First-principles data

crystal; space group; method; remark; net magnetization [μB per atom]
PtHg2; P4/mmm; r²SCAN; -; 0.00
LiRuPdGe; Pnma; r²SCAN; -; 0.00
AuAlS2; #166; vdW-DF-cx; -; 0.00
Pr2Rh3Ir3B4; #191; r2SCAN+rVV10; 4f moments left out; 0.00